First-principles data

HfTi3P2 (I4mm), (100) surface, 5.4 Å film; HSE06; density of states within about 0.2 eV of the Fermi level 0.642 states/eV per atom
Ta6Mo (I4/mmm), (101) surface, 9.6 Å film; optPBE-vdW; density of states within about 0.2 eV of the Fermi level 0.923 states/eV per atom
Y4Au3Zn (P4/mmm), (110) surface, 10.1 Å film; HSE06; density of states within about 0.2 eV of the Fermi level 0.658 states/eV per atom
intermetallic YIrGa (001) surface (Pnma, No. 62), 3.8 Å thick; PBEsol (remark: doubtful); density of states within about 0.2 eV of the Fermi level 0.498 states/eV per atom
vanadium silicide (V3Si2) (P4/mbm, No. 127), (100)-oriented surface, 12.6 Å thick; MS1; density of states within about 0.2 eV of the Fermi level 0.655 states/eV per atom
cobalt platinum nickel silicide (CoPtNi2Si5) (P3m1, No. 156), (11-20)-oriented surface, 3.7 Å thick; PBEsol; density of states within about 0.2 eV of the Fermi level 0.566 states/eV per atom; spin polarisation near the Fermi level -31.70 %; largest spin moment on one atom 0.955 μB
intermetallic CaZn (R-3m, No. 166); r2SCAN; density of states within about 0.2 eV of the Fermi level 0.714 states/eV per atom; mean Fermi velocity 5.247 10⁵ m/s
intermetallic Hf4IrAu (110) surface (P4/mmm, No. 123), 9.1 Å thick; r²SCAN+D3(BJ); density of states within about 0.2 eV of the Fermi level 0.714 states/eV per atom
calcium rhodium boride (Ca2Rh6B) (Fm-3m, No. 225); BEEF-vdW; density of states within about 0.2 eV of the Fermi level 0.710 states/eV per atom
zirconium platinum germanide (ZrPtGe) (P63mc, No. 186), (11-20)-oriented surface, 4.3 Å thick; PBEsol; density of states within about 0.2 eV of the Fermi level 0.529 states/eV per atom
yttrium aluminum selenide (Y3AlSe2), thin film exposing the (001) face, slab thickness of about 13 Å, indexed in the ordered cell, Y atoms nearest the surface replaced with La; HSE06; density of states within about 0.2 eV of the Fermi level 0.143 states/eV per atom
intermetallic CaPd4Sn2 (101) surface (I4/mcm, No. 140), 14.5 Å thick; PBEsol; density of states within about 0.2 eV of the Fermi level 0.407 states/eV per atom
TiMnSb (Pnma), (010) surface, 5.7 Å film; r2SCAN (remark: doubtful); density of states within about 0.2 eV of the Fermi level 0.258 states/eV per atom; spin polarisation near the Fermi level -61.94 %; largest spin moment on one atom 4.027 μB
intermetallic Zr5Zn (P4/mmm, No. 123); PBEsol; density of states within about 0.2 eV of the Fermi level 1.211 states/eV per atom
Cu11Al (P-62m), (10-10) surface, 3.8 Å film; PBEsol; density of states within about 0.2 eV of the Fermi level 0.364 states/eV per atom
uranium copper germanide (UCu2Ge2) (I4/mmm, No. 139); optB86b-vdW; density of states within about 0.2 eV of the Fermi level 1.312 states/eV per atom; spin polarisation near the Fermi level 76.80 %; largest spin moment on one atom 2.215 μB; vs experiment: ordered moment = 1.6 μB (ThCr2Si2 type, for U)
intermetallic CaPb (110) surface (P4/mmm, No. 123), 15.1 Å thick; SOGGA; density of states within about 0.2 eV of the Fermi level 0.548 states/eV per atom
intermetallic CaZnSn (110) surface (F-43m, No. 216), 11.7 Å thick; PBEsol; density of states within about 0.2 eV of the Fermi level 0.221 states/eV per atom
intermetallic MnNi3Ga, thin film exposing the (110) face, slab thickness of about 8 Å, indexed in the ordered cell, Ni atoms nearest the surface replaced with Pd; PBEsol; density of states within about 0.2 eV of the Fermi level 0.807 states/eV per atom; spin polarisation near the Fermi level -6.87 %; largest spin moment on one atom 3.495 μB
ScNi2Al2 (P4/nmm), (100) surface, 5.7 Å film; PBEsol; density of states within about 0.2 eV of the Fermi level 0.772 states/eV per atom
titanium vanadium arsenide (TiVAs) (P4/nmm, No. 129), (100)-oriented surface, 8.9 Å thick; r²SCAN+D3(BJ)+SOC; density of states within about 0.2 eV of the Fermi level 0.722 states/eV per atom
cobalt nickel telluride (CoNiTe4) (C2/m, No. 12), (010)-oriented surface, 7.7 Å thick; rMS-RPBEl; density of states within about 0.2 eV of the Fermi level 0.495 states/eV per atom
intermetallic Ti2Ru4PtAl3 (11-20) surface (R3m, No. 160), 6.4 Å thick; HSE12; density of states within about 0.2 eV of the Fermi level 0.262 states/eV per atom
intermetallic MgPd2Cu, thin film exposing the (110) face, about 11 Å thick, with aluminum in place of the outermost copper; WC; density of states within about 0.2 eV of the Fermi level 0.369 states/eV per atom
vanadium boride (V3B2) (P4/mbm, No. 127); PBEsol; density of states within about 0.2 eV of the Fermi level 0.363 states/eV per atom
rhodium palladium arsenide (RhPd3As8) (R-3, No. 148), (0001)-oriented surface, 6.9 Å thick; HSE06 (remark: doubtful: the cells may differ in a second way, such as a distortion that only some of them made, so their differences needn't come from the stated change); density of states within about 0.2 eV of the Fermi level 0.370 states/eV per atom
lanthanum gold arsenide (LaAuAs) (P3m1, No. 156), (11-20)-oriented surface, 8.8 Å thick; PBEsol; density of states within about 0.2 eV of the Fermi level 0.433 states/eV per atom
intermetallic Nb2Ru3In (110) surface (P4/mmm, No. 123), 6.7 Å thick; HISS; density of states within about 0.2 eV of the Fermi level 0.519 states/eV per atom
ZrPd2In (P4/mmm), (110) surface, 9.6 Å film; vdW-DF3-opt2; density of states within about 0.2 eV of the Fermi level 0.683 states/eV per atom
ScPd4Au3 (I4/mmm), (100) surface, 4.1 Å film; PBEsol (remark: doubtful); density of states within about 0.2 eV of the Fermi level 0.404 states/eV per atom
Zr2Rh2Au (P4/mbm), (100) surface, 11.0 Å film; PBEsol (remark: doubtful: the cells may differ in a second way, such as a distortion that only some of them made, so their differences needn't come from the stated change); density of states within about 0.2 eV of the Fermi level 0.598 states/eV per atom
L12 Ni3Pt; PBEsol; density of states within about 0.2 eV of the Fermi level 1.631 states/eV per atom; mean Fermi velocity 2.540 10⁵ m/s; spin polarisation near the Fermi level -61.28 %; largest spin moment on one atom 0.680 μB; magnetocrystalline anisotropy (positive for an easy axis) 0.000 meV/atom; magnetocrystalline anisotropy per volume (positive for an easy axis) 0.000 MJ/m³